Computed values

## GaN covered by Be2Y2O5
r2SCAN with hybrid band edges results
remark: a learned potential made the glass; this method failed a lab check: barrier for electrons
electron barrier: 1.936 eV

## ZrSi2(001) on a ScPtSb(110) substrate
r2SCAN+rVV10 results
shortest distance across: 2.38 Å
interface dipole: 0.49 eV

## film of IrGe on SiGe(001)
DFT-r2SCAN results
interface energy: 0.75 J/m²

## film of IrSn2 on O-terminated diamond(110)
DFT-r2SCAN results
interface energy: 1.77 J/m²